Task: estimate the r2SCAN meta-GGA result for NaTaMoO<sub>6</sub> (R3, rhombohedral).
Answer: formation enthalpy -2.49 eV/atom

Q: What does DFT (PBEsol) give for LiCaAuSn (F-43m, cubic)?
A: The formation enthalpy is -0.66 eV/atom.

Task: estimate the r2SCAN meta-GGA result for Zr<sub>3</sub>Cu<sub>4</sub>Zn (Im-3m, cubic).
Answer: formation enthalpy -0.05 eV/atom

Q: What does r2SCAN meta-GGA give for LiHg<sub>2</sub>In<sub>2</sub> (Immm, orthorhombic)?
A: The formation enthalpy is -0.15 eV/atom.

Q: What does r2SCAN meta-GGA give for Y2BiI (R-3m)?
A: The formation enthalpy is -0.91 eV/atom.

Q: What does BEEF-vdW give for Mg2CdMoO6 (R3, No. 146)?
A: The formation enthalpy is -2.09 eV/atom.

Task: estimate the r2SCAN+rVV10 result for ordered K<sub>0.5</sub>Na<sub>0.5</sub>SbS<sub>2</sub> (P2/c, monoclinic).
Answer: formation enthalpy -0.83 eV/atom

Task: estimate the r2SCAN meta-GGA result for sodium chlorate (R3, rhombohedral).
Answer: formation enthalpy -0.70 eV/atom
As measured, NaClO3 (P213) has a formation enthalpy of -365.8 kJ/mol (298 K).

Task: estimate the r2SCAN+rVV10 result for MnAlSi (Fdd2, orthorhombic).
Answer: formation enthalpy -0.28 eV/atom

Task: estimate the r2SCAN meta-GGA result for TiPdGe (Pnma).
Answer: formation enthalpy -0.73 eV/atom

Task: estimate the r2SCAN meta-GGA result for Li<sub>2</sub>Sn<sub>3</sub> (P4/mbm, tetragonal).
Answer: formation enthalpy -0.19 eV/atom

Task: estimate the r2SCAN+rVV10 result for IrSbTe (P213).
Answer: formation enthalpy -0.49 eV/atom

Task: estimate the r2SCAN meta-GGA result for RbAgTa<sub>2</sub>O<sub>6</sub> (Fm-3m, cubic).
Answer: formation enthalpy -2.52 eV/atom

Q: What does HSE06 hybrid DFT give for BaMg2F6 (Fm-3m)?
A: The formation enthalpy is -3.78 eV/atom.

Task: estimate the r2SCAN+rVV10 result for MgBe<sub>2</sub>Cl<sub>6</sub> (C2, monoclinic).
Answer: formation enthalpy -1.82 eV/atom

Task: estimate the DFT (PBEsol) result for YPdBe<sub>3</sub> (I4mm, tetragonal).
Answer: formation enthalpy -0.26 eV/atom